First-principles data

r2SCAN run on Pt2CuIn [I4/mmm], (100) surface, 6.0 Å film finished: density of states within about 0.2 eV of the Fermi level = 0.355 states/eV per atom